Simulation summary

formula & space group & case & theory & remark & result \\
\hline
Pb2Ga2Te5 (lead gallium telluride) & P-3m1 & - & rev-vdW-DF2 & - & density of states within about 0.2 eV of the Fermi level 0.407 states/eV per atom \\
chromium mononitride & I4/mmm & on the lattice of MoN & r2SCAN+rVV10 & doubtful & density of states within about 0.2 eV of the Fermi level 0.742 states/eV per atom; mean Fermi velocity 3.504 10⁵ m/s \\
LuCoGa5 & P4/mmm & -1% uniaxial strain along [001] & LDA & - & density of states within about 0.2 eV of the Fermi level 0.261 states/eV per atom; energy relative to the unstrained cell 0.874 meV/atom; uniaxial stress, positive in tension -1.744 GPa \\
zirconium mononitride & P6_3/mmc & - & PBEsol & - & density of states within about 0.2 eV of the Fermi level 0.264 states/eV per atom \\
Pb2HgS2Te & I4mm & - & PBEsol+SOC & - & density of states within about 0.2 eV of the Fermi level 0.329 states/eV per atom \\
hcp Ru & P63/mmc & - & PBE & - & density of states within about 0.2 eV of the Fermi level 0.844 states/eV per atom; mean Fermi velocity 6.275 10⁵ m/s \\
InAl5 intermetallic & C2/m & - & r2SCAN+rVV10 & - & density of states within about 0.2 eV of the Fermi level 0.392 states/eV per atom \\
TaNbP2 & P-6m2 & +0.75% biaxial strain in the (0001) plane & PBEsol & doubtful & density of states within about 0.2 eV of the Fermi level 0.181 states/eV per atom \\
YbZrWO6 (ytterbium zirconium tungsten oxide) & P4mm & - & PBEsol & doubtful & density of states within about 0.2 eV of the Fermi level 0.684 states/eV per atom \\
Fe3Co4Pt intermetallic & I4/mmm & - & PBE & - & density of states within about 0.2 eV of the Fermi level 0.589 states/eV per atom; spin polarisation near the Fermi level -50.75 %; largest spin moment on one atom 2.790 μB \\
Fe3Co5 intermetallic & Pm & - & AM05 & - & density of states within about 0.2 eV of the Fermi level 0.815 states/eV per atom; spin polarisation near the Fermi level -43.68 %; largest spin moment on one atom 2.579 μB \\
Mn2GaAlSn2 intermetallic & P4mm & - & WC & doubtful: the result may owe much to the strain of another method's geometry & density of states within about 0.2 eV of the Fermi level 0.555 states/eV per atom; spin polarisation near the Fermi level 18.80 %; largest spin moment on one atom 2.442 μB \\
Ag3Cu3Sn2 intermetallic & Pmm2 & - & LDA & - & density of states within about 0.2 eV of the Fermi level 0.291 states/eV per atom \\
SnSiGe2 & P-4m2 & - & PBE & - & density of states within about 0.2 eV of the Fermi level 0.027 states/eV per atom \\
tungsten diarsenide & C2/m & - & r2SCAN+rVV10 & - & density of states within about 0.2 eV of the Fermi level 0.356 states/eV per atom \\
PdReSe2Te2 & Pm & on the lattice of PtReSe2Te2 & r2SCAN+rVV10 & doubtful: the average over energy may be far from the value at the Fermi level itself, and can even change the other way & density of states within about 0.2 eV of the Fermi level 0.472 states/eV per atom \\
Ti2NbN3 & P-3m1 & - & BLYP & - & density of states within about 0.2 eV of the Fermi level 0.494 states/eV per atom \\
Au3Ga3Bi2 intermetallic & Pmm2 & - & PW91 & - & density of states within about 0.2 eV of the Fermi level 0.442 states/eV per atom \\
InAlAsSb & R3m & - & LDA & - & density of states within about 0.2 eV of the Fermi level 0.054 states/eV per atom \\
Nb6PtPd intermetallic & P4/mmm & on the lattice of W6PtPd & PBEsol & - & density of states within about 0.2 eV of the Fermi level 1.172 states/eV per atom \\
YPt2Ga2 intermetallic & I4/mmm & -4.5% biaxial strain in the (110) plane & RPBE & - & density of states within about 0.2 eV of the Fermi level 0.492 states/eV per atom \\
CsCl-type ruthenium monosilicide & Pm-3m & -3% uniaxial strain along [110], other dimensions held & PBE & doubtful & density of states within about 0.2 eV of the Fermi level 0.121 states/eV per atom \\
Ta2TiVC4 (tantalum titanium vanadium carbide) & Pmmm & - & PBE & - & density of states within about 0.2 eV of the Fermi level 0.376 states/eV per atom \\
CoAl2 intermetallic & I4/mmm & - & PBE+SOC & - & density of states within about 0.2 eV of the Fermi level 0.496 states/eV per atom; mean Fermi velocity 3.184 10⁵ m/s \\
Ba3Mg2Bi3 & P-4m2 & at 1.5 GPa & PBE+D3 & doubtful: the average over energy may be far from the value at the Fermi level itself, and can even change the other way & density of states within about 0.2 eV of the Fermi level 0.371 states/eV per atom \\
NiCu2Be intermetallic & P4/mmm & - & r²SCAN & - & density of states within about 0.2 eV of the Fermi level 0.266 states/eV per atom; mean Fermi velocity 6.818 10⁵ m/s \\
ReSSe & P63mc & - & PBE+D3(BJ) & - & density of states within about 0.2 eV of the Fermi level 0.719 states/eV per atom; shear modulus (Hill average) 33.42 GPa; Young's modulus (Hill average) 83.48 GPa; elastic constant C11 141.9 GPa; elastic constant C12 9.88 GPa; elastic constant C13 36.91 GPa \\
SrPd2AsBi & I4mm & - & r²SCAN & - & density of states within about 0.2 eV of the Fermi level 0.404 states/eV per atom \\
MnFe5Sn2Ge2 (manganese iron tin germanide) & Cm & +2% uniaxial strain along [100] & PBE+rVV10L & - & density of states within about 0.2 eV of the Fermi level 0.550 states/eV per atom; spin polarisation near the Fermi level -3.26 %; largest spin moment on one atom 2.175 μB \\
TiNbCo4Al2 & Pmm2 & +1% uniaxial strain along [001] & PBEsol & - & density of states within about 0.2 eV of the Fermi level 0.953 states/eV per atom; energy relative to the unstrained cell 0.544 meV/atom; uniaxial stress, positive in tension 1.291 GPa \\
Li2NiIn intermetallic & F-43m & +2.4% biaxial strain in the (111) plane & PBEsol & - & density of states within about 0.2 eV of the Fermi level 0.474 states/eV per atom; mean Fermi velocity 6.655 10⁵ m/s; energy relative to the unstrained cell 6.771 meV/atom; mean in-plane stress, positive in tension 3.263 GPa \\
Au2Ag3Pd3 intermetallic & P4mm & - & PBEsol & doubtful & density of states within about 0.2 eV of the Fermi level 0.395 states/eV per atom \\